Simulation summary

| Formula | Space group | System | Theory | Remark | Result |
|---|---|---|---|---|---|
| Cu₃BiS₃ | P2₁2₁2₁ | Bi_S center, site 4a at 0.12 0.55 0.75, in the growth that favours it most | r²SCAN with HSE06 band edges | - | formation energy with Fermi level at valence band top (charge +1) 1.69 eV; formation energy with Fermi level at valence band top (charge 0) 1.60 eV; formation energy with Fermi level at valence band top (charge -1) 2.47 eV |
| W₃Se₄S₂ | P-6m2 | S_W center, site 2h at 1/3 2/3 0.32 | r²SCAN+rVV10 with HSE06 band edges | further charges may be stable; The perfect crystal gains by a distortion that a defect or a carrier set off in another calculation, so it is probably unstable at 0 K, and these numbers are for the undistorted form | zero phonon line (electron capture at charge +1) 0.87 eV; relaxation energy (electron capture at charge +1) 0.09 eV; mean phonon energy (electron capture at charge +1) 17 meV; lower bound on the Huang Rhys factor (electron capture at charge +1) 5.0; classical barrier to nonradiative capture (electron capture at charge +1) 1.76 eV; emission peak if radiative (electron capture at charge +1) 0.78 eV |
| Sn₂TeS₃ | C2/m | Sb_Sn center, site 4g at 0 0.25 0 | r²SCAN+rVV10 with HSE06 band edges | - | zero phonon line (hole capture at charge -1) 0.59 eV; relaxation energy (hole capture at charge -1) 0.15 eV; mean phonon energy (hole capture at charge -1) 25 meV; lower bound on the Huang Rhys factor (hole capture at charge -1) 6.0; classical barrier to nonradiative capture (hole capture at charge -1) 0.31 eV; emission peak if radiative (hole capture at charge -1) 0.43 eV |
| Cd₂Hg₂MgTe₅(100) | I-4m2 | terminated by Cd2Hg2MgTe5 over Cd2Hg2MgTe5, from the bulk band edges | r²SCAN+rVV10 | - | electron affinity 4.68 eV |
| GeTa2O6 | Cc | - | r2SCAN meta-GGA | - | formation energy -2.69 eV per atom |
| okayamalite (Ca₂SiB₂O₇) | - | Be_B center | r²SCAN with HSE06 band edges | further charges may be stable | emission width at 300 K (electron capture at charge 0) 0.76 eV |
| ilmenite-type MgGeO3 | R-3 | O vacancy | r²SCAN with HSE06 band edges | - | unpaired electrons (charge +2) 0.00; unpaired electrons (charge +1) 1; unpaired electrons (charge 0) 0.00; unpaired electrons (charge -1) 1 |
| Ba₂BO₃Br | P-3m1 | Si_B center | HSE06 hybrid DFT | - | transition level above valence band (+1/0) 3.06 eV; transition level below conduction band (+1/0) 1.82 eV; transition level above valence band (0/-1) 3.67 eV; transition level below conduction band (0/-1) 1.21 eV |